We ran DD-r²SCAN on ruthenium substituting for hafnium (RuHf) in monoclinic HfO2 in P2_1/c (net magnetization 3 μB (q = +1), 2 μB (q = 0)) and found that its mass-weighted lattice relaxation ΔQ between the +1 and 0 charge states is 1.68 amu^½ Å and its max. atomic displacement, +1/0 is 0.14 Å.